{"formula": "wurtzite GaN", "sg": "P63mc", "case": "Ni on Ga's site, charge -1, spin 1, about C1 symmetry, nucleus: Ga with 4 N at 1.90 to 1.96 Å, 3.17 Å from the atom with the most spin", "xc": "DD-PBE0 on HSE06 geometries", "remark": "the isotropic part lacks core polarization", "A_iso(⁶⁹Ga) [MHz]": 12.6, "axial hyperfine coupling constant b of ⁶⁹Ga (with A∥ = a + 2b) [MHz]": 1.02}